At the DFT-r2SCAN level, Tm2Ni2Sn (space group P4/mbm) shows a bulk modulus of 100 GPa.